r2SCAN+rVV10 predicts that a surface O atom (bonded to H and Si, and to Si of the adsorbate; donating an H bond to O; level with the adsorbate-free surface's top heavy atom) beside intact adsorbed SiCl2 on α-cristobalite SiO2(101) with 4.9 single silanols per nm² (coverage 0.61 per nm²) (remark: at best metastable, as a reacted form is lower) has a length of the O–H bond of 0.98 Å, a length of the O–Si bond of 1.69 Å, an O–Si bond length to the adsorbate of 1.99 Å and a H···acceptor distance of the hydrogen bond donated to O of 2.07 Å.
r2SCAN+rVV10 gives an O atom (bonded to H and C, and to Mo of the surface) of intact adsorbed MeOH on bare Mo(110) (coverage 0.89 per nm²) (remark: at best metastable, as a reacted form is lower) a length of the O–H bond of 0.97 Å, a length of the O–C bond of 1.44 Å, a distance from adsorbate O to the bonded surface Mo atom of 2.25 Å and a height z (z = 0 at the top heavy atom of the adsorbate-free surface) of 2.4 Å.
r2SCAN+rVV10 predicts that a surface O atom (bonded to H and 3 Zn; level with the adsorbate-free surface's top heavy atom) beside the adsorbed product of the step OH* + EtSH → SEt* + H2O on hydroxylated wurtzite ZnO(0001), with 5.6 bridging OH per nm² (coverage 0.92 per nm²) (remark: the slab has an unscreened polarization field; the product may have lower forms) has a length of the O–H bond of 0.96 Å, a shortest O–Zn bond length of 2.03 Å and a longest O-Zn bond distance of 2.23 Å.
r2SCAN+rVV10 gives a surface O atom (bonded to H and 2 Al, and to Hf of the adsorbate; donating an H bond to O; 1.4 Å below the adsorbate-free surface's top heavy atom) beside intact adsorbed HfF4 on OH-terminated amorphous Al₂O₃ (7.2 OH nm⁻²) (surface coverage 0.90 nm⁻²) (remark: one small patch, and a learned potential made the glass; the surface is metastable, as it has a lower form; a bond of the surface opens) a length of the O–H bond of 1.00 Å, a shortest O–Al bond length of 1.84 Å, a longest O-Al bond distance of 1.93 Å, an O–Hf bond length to the adsorbate of 2.35 Å and a H···acceptor distance of the hydrogen bond donated to O of 1.73 Å.